DFT results

formula; symmetry; method; mixing energy relative to RbNaMg2As2 and RbNaZn2As2 in the P4mm structure [meV atom⁻¹]
orthorhombic RbNaMgZnAs2; Pmm2; HSE06; -6.987